[HSE06 fit to orders] FeInO3 (space group R3m), transition: Néel: Weiss temperature θ from exchange constants fitted to HSE06 spin-configuration energies = -1106 K
[r²SCAN+rVV10] ZnGa2Se4 (space group P21/m), (001) surface: valence band maximum below the vacuum level = 6.35 eV
[r²SCAN] monoclinic EuHfF7 (001) (space group P21, #4): valence band maximum below the vacuum level = 9.54 eV
[r²SCAN] hexagonal BaTcO3 (space group P63mc, #186): atomic volume = 13.8 Å3/atom
[r²SCAN] tetragonal Ag2RhF6 (space group P42/mnm, #136): atomic volume = 14.8 Å3/atom
[r²SCAN+rVV10] trigonal Zn2ZrS4 (space group P3m1, #156): heat of formation = -1.30 eV per atom
[HSE06] B4CN4 (space group Cm): calculated smallest direct gap = 2.48 eV
[r²SCAN] tetragonal Ba2NiO4 (space group I4/mmm, #139) (remark: the magnetic order is undecided): total magnetic moment per atom = 0.11 μB per atom
[r²SCAN] cubic Ni2Pd3 (space group P4132, #213): maximum local moment m_max = 1.00 μ_B, saturation magnetization = 0.46 T, magnitude of the spin polarization at the Fermi level = 82 %
[r²SCAN] trigonal CuGa3O5 (space group P-3m1, #164): heat of formation = -1.79 eV per atom
[r²SCAN+rVV10] monoclinic tantalum dioxide (TaO2) (space group P21/c, #14): D_calc = 10.18 g cm⁻³, formation energy ΔEcp relative to the most competing phases = 39 meV atom⁻¹, E_coh = 7.58 eV per atom; vs experiment: TaO2 (phase not stated): density 10 g/cm³ (tetragonal)
[r²SCAN] orthorhombic CaNbO3 (021): surface formation energy = 1.41 J/m^2
[r²SCAN] hexagonal OsZn3 (space group P63/mmc, #194): D_calc = 11.83 g cm⁻³, E_coh = 3.04 eV per atom, DOS at EF = 0.351 per eV per atom
[r²SCAN+rVV10] Nb2MoTe4 (space group P21/m): atomic volume = 25.5 Å3/atom
[r²SCAN] tetragonal Re3Be4B4 (space group I4/mmm, #139): atomic volume = 8.7 Å3/atom
[HSE06] Ti2GeO6 (space group P42/mnm): calculated band gap Eg = 3.02 eV
[r²SCAN+DMFT at 600 K, paramagnetic] Cu3GeSi2O9 (space group Pmma), double counting: following, bands: r2scan, kelvin: 600: maximum persistent local moment μ_loc (one Cartesian component, paramagnetic DMFT) = 0.87 μ_B, largest equal-time local moment ⟨m_z²⟩^(1/2) from dynamical mean-field theory (DMFT) = 0.94 μ_B
[G0W0@HSE06 with spin-orbit coupling] tetragonal Ag2HgGeTe4 (space group I-4, #82), start: HSE06: classification margin from one-shot GW = 0.42 eV, E_inv (G0W0, negative for inverted bands) = 0.42 eV
[r²SCAN+rVV10] monoclinic iron(II) telluride (FeTe) (space group C2/m, #12) (remark: the magnetic order is undecided): maximum local moment m_max = 2.92 μ_B, saturation magnetization = 0.71 T, magnitude of the spin polarization at the Fermi level = 15 %; vs experiment: FeTe (P4/nmm): ordered moment 2 μB (for Fe)
[PBEsol+DMFT at 600 K, paramagnetic] orthorhombic LiNiMnO4 (space group Imma, #74), double counting: following, bands: pbesol, kelvin: 600: calculated energy gap of the paramagnetic state from dynamical mean-field theory = 0.0 eV, maximum persistent local moment μ_loc (one Cartesian component, paramagnetic DMFT) = 2.92 μ_B, largest equal-time local moment ⟨m_z²⟩^(1/2) from dynamical mean-field theory (DMFT) = 3.12 μ_B
[r²SCAN] SrZnSn5 (space group P3m1): calculated band gap Eg = 0.00 eV
[r²SCAN+U] monoclinic Sc2TiO5 (space group C2/m, #12): heat of formation = -3.57 eV per atom
[r²SCAN] CoSe2 (space group Pnma): D_calc = 6.90 g cm⁻³, E_coh = 3.57 eV per atom, DOS at EF = 0.364 per eV per atom; vs experiment: CoSe2 (trogtalite, Pa-3): density 7.12 g/cm³ (calculated from X-ray cell)
[r²SCAN] Pd6C (space group C2/m): D_calc = 11.04 g cm⁻³, E_coh = 4.56 eV per atom, DOS at EF = 0.344 per eV per atom
[r²SCAN+U] cubic Li3Ni2Fe3O8 (space group P4332, #212): atomic volume = 9.1 Å3/atom
[r²SCAN] orthorhombic SrHf2O5 (space group Fddd, #70): D_calc = 7.96 g cm⁻³, formation energy ΔEcp relative to the most competing phases = 21 meV atom⁻¹, E_coh = 7.28 eV per atom
[r²SCAN] orthorhombic Hf3BN5 (space group Pnma, #62): heat of formation = -1.72 eV per atom
[r²SCAN] MnSn2 (space group I4/mcm): heat of formation = 0.01 eV per atom; vs experiment: formation enthalpy -27.4 kJ/mol (tetragonal, 298 K)
[HSE06] HgMn4Te4 (space group P4/nmm): calculated smallest direct gap = 1.36 eV, calculated SOC-corrected band gap = 1.03 eV
[r²SCAN+rVV10] Y3AlSb4 (space group Cmmm): D_calc = 5.72 g cm⁻³, formation energy ΔEcp relative to the most competing phases = 192 meV atom⁻¹, E_coh = 4.42 eV per atom, DOS at EF = 0.15 per eV per atom
[PBEsol] VCrPt4 (space group Pmmn): maximum local moment m_max = 1.87 μ_B, saturation magnetization = 0.00 T, magnitude of the spin polarization at the Fermi level = 0.00 %, magnetic energy difference ΔE = E_other − EFM (lowest-energy other order) = -28 meV per magnetic atom
[r²SCAN] orthorhombic YFeScCrN4 (space group Imma, #74): atomic volume = 11.0 Å3/atom